formula, space group, system, theory, remark, result
indium gallium antimonide (InGaSb₂), C222, "Sn_In defect (site 2 of 2), 1 in 9", r2SCAN+SOC, "doubtful: the cells may differ in a second way, such as a distortion that only some of them made, so their differences needn't come from the stated change", density of states within about 0.4 eV of the Fermi energy 0.402 states/eV per atom
magnesium platinum germanide (Mg₃Pt₁₂Ge), P4/mmm, "neutral Ge_Pt defect (site 2 of 5), 32-atom cell", DFT-r2SCAN, -, density of states within about 0.4 eV of the Fermi energy 0.610 states/eV per atom
intermetallic Sc₂HfZr₄Ti, P4/mmm, "neutral Ti_Sc defect (next to 4 Ti and 8 Zr), 32-atom cell", DFT-r2SCAN, -, density of states within about 0.4 eV of the Fermi energy 1.409 states/eV per atom
Sr₃Pd₆Sn₃As₂P, Fmm2, -, SOGGA, -, density of states within about 0.4 eV of the Fermi energy 0.470 states/eV per atom
intermetallic Nb₃Pd, Pm3̄n, "neutral V_Pd defect, 32-atom cell", r2SCAN+SOC, -, density of states within about 0.4 eV of the Fermi energy 1.046 states/eV per atom
intermetallic BaAl₄, I4/mmm, "Si_Al defect (5-fold site), under -1.5% of biaxial strain in the (001) plane, 1 in 20", DFT-PBEsol, -, density of states within about 0.4 eV of the Fermi energy 0.351 states/eV per atom
iridium platinum germanide (Ir₃PtGe₄), Pm, "neutral Geᵢ defect, 32-atom cell", DFT-HSE06, -, density of states within about 0.4 eV of the Fermi energy 0.128 states/eV per atom
Si₇C, Pm, -, OFR2, -, density of states within about 0.4 eV of the Fermi energy 0.087 states/eV per atom
intermetallic Hf₃Mn₈Al, P3m1, -, DFT-r2SCAN, -, density of states within about 0.4 eV of the Fermi energy 0.823 states/eV per atom; spin polarization near the Fermi level 11.84 %; maximum local spin moment 2.519 Bohr magnetons
intermetallic Sr₂Pd₄Zn₅, Fmmm, "Mg_Zn defect (site 3 of 3), 1 in 15", DFT-HSE06, -, density of states within about 0.4 eV of the Fermi energy 0.302 states/eV per atom
magnesium scandium oxide (MgSc₃O), Pm3̄m, "neutral V_O defect, 40-atom cell", DFT-r2SCAN, -, density of states within about 0.4 eV of the Fermi energy 0.710 states/eV per atom
Sc₄GeAs₂Se, P2/m, "Ti_Sc defect (next to 3 As, 1 Ge and 2 Se), 25% Ti", optB88-vdW, -, density of states within about 0.4 eV of the Fermi energy 0.405 states/eV per atom
AlB2-type MgB₂, P6/mmm, "Ti_Mg defect, 1 in 8", HSE12s, -, density of states within about 0.4 eV of the Fermi energy 0.180 states/eV per atom
titanium tungsten molybdenum silicide (TiWMo₂Si₈), P4/mmm, "Fe_Mo defect, 1 in 8", DFT-PBEsol, -, density of states within about 0.4 eV of the Fermi energy 0.254 states/eV per atom
HfZrGe₂As₂, P4mm, "P_As defect (5-fold site), 1 in 8", DFT-PBEsol, -, density of states within about 0.4 eV of the Fermi energy 0.331 states/eV per atom
intermetallic Ti₂VAu, P4₂/mmc, "neutral v_V defect, 32-atom cell", DFT-r2SCAN, doubtful, density of states within about 0.4 eV of the Fermi energy 0.752 states/eV per atom; spin polarization near the Fermi level 3.97 %; total spin magnetic moment of the cell 6.502 Bohr magnetons; maximum local spin moment 2.182 Bohr magnetons
W₂TiSiC₄, P3m1, "Ge_C defect (next to 4 W), 1 in 16", vdW-DF-cx, "doubtful: the average over energy may be far from the value at the Fermi level itself, and can even change the other way", density of states within about 0.4 eV of the Fermi energy 0.469 states/eV per atom
zirconium oxide (Zr₄O), Pm3̄m, -, DFT-HSE06, -, density of states within about 0.4 eV of the Fermi energy 0.554 states/eV per atom
AuSe6Br2, P-1, -, v2-sregTM, "doubtful: the average over energy may be far from the value at the Fermi level itself, and can even change the other way", density of states within about 0.4 eV of the Fermi energy 0.294 states/eV per atom
intermetallic MgPtNiAl, F4̄3m, "neutral V_Pt defect, 32-atom cell", v2-sregTM, -, density of states within about 0.4 eV of the Fermi energy 0.449 states/eV per atom
Ba2PtZn3Ga4, P-4m2, -, HSE12s, -, density of states within about 0.4 eV of the Fermi energy 0.425 states/eV per atom
LaRh2B2N, I4/mmm, "S substituting for N, 1 in 5", DFT-r2SCAN, -, density of states within about 0.4 eV of the Fermi energy 0.177 states/eV per atom
intermetallic Co₅Pt₂Pd, I4/mmm, "Fe_Co defect (next to 6 Co, 2 Pd and 4 Pt), 1 in 20", DFT-r2SCAN, -, density of states within about 0.4 eV of the Fermi energy 0.810 states/eV per atom; spin polarization near the Fermi level -67.95 %; maximum local spin moment 3.298 Bohr magnetons
intermetallic TaNb₂WCo₁₂, P3m1, -, BEEF-vdW, -, density of states within about 0.4 eV of the Fermi energy 0.994 states/eV per atom
K2PdNiH6, P-3m1, -, DFT-r2SCAN, -, density of states within about 0.4 eV of the Fermi energy 0.091 states/eV per atom
hafnium zirconium tantalum silicide (Hf₂ZrTaSi₂), Fmm2, "Nb_Hf defect, 1 in 12", MS-B86bl, -, density of states within about 0.4 eV of the Fermi energy 0.451 states/eV per atom
intermetallic SrAu₂AgZn₂, P3̄m1, "neutral Auᵢ defect, 36-atom cell", DFT-r2SCAN, -, density of states within about 0.4 eV of the Fermi energy 0.368 states/eV per atom
MnPd14Ga, P4/mmm, "neutral H interstitial, 32-atom cell", DFT-HSE06, -, density of states within about 0.4 eV of the Fermi energy 0.504 states/eV per atom; spin polarization near the Fermi level -40.54 %; total spin magnetic moment of the cell 15.7 Bohr magnetons; maximum local spin moment 4.435 Bohr magnetons
tin nickel selenide (SnNi₂Se₃), P3̄m1, -, DFT-PBEsol, -, density of states within about 0.4 eV of the Fermi energy 0.544 states/eV per atom; arithmetic mean of the Voigt and Reuss shear moduli 28.74 GPa; Young's modulus (Voigt–Reuss–Hill average) 75.67 GPa; elastic stiffness c11 120.9 GPa; elastic stiffness c12 52.32 GPa; elastic stiffness c13 49.93 GPa
hafnium titanium chromium nitride (Hf₂Ti₂Cr₃N₇), R3m, "C_N defect (site 6 of 7), 4.76% C", DFT-r2SCAN, doubtful, density of states within about 0.4 eV of the Fermi energy 0.269 states/eV per atom; spin polarization near the Fermi level -28.48 %; total spin magnetic moment of the cell 19.8 Bohr magnetons; maximum local spin moment 2.358 Bohr magnetons
intermetallic ScAgZnAl, F4̄3m, "Ga_Al defect, 1 in 8", DFT-HSE06, -, density of states within about 0.4 eV of the Fermi energy 0.262 states/eV per atom
intermetallic RuIr₂Cu₂Al₄, C2, "Co_Ru defect, 1 in 4", DFT-PBEsol, -, density of states within about 0.4 eV of the Fermi energy 0.672 states/eV per atom; spin polarization near the Fermi level -1.36 %; total spin magnetic moment of the cell 0.621 Bohr magnetons; maximum local spin moment 0.305 Bohr magnetons